DFT results

VO(OH) in Pnma by r2SCAN+U+rVV10 -> mass per unit volume 4.01 g/cm3, ΔE vs. competing phases -14 meV/atom; vs lab value: density 4 g/cm³ (montroseite)
KGaGe in P-6m2 by r²SCAN -> E_f -0.3 eV/atom
NaBe2F5 in Cc by HSE -> computed energy gap 9.3 eV
Ta2VC2 in R-3m by GGA-PBE -> mass per unit volume 12.09 g/cm3, ΔE vs. competing phases 67 meV/atom, cohesion energy 8.01 eV/atom, electronic DOS g(EF) 0.34 per eV per atom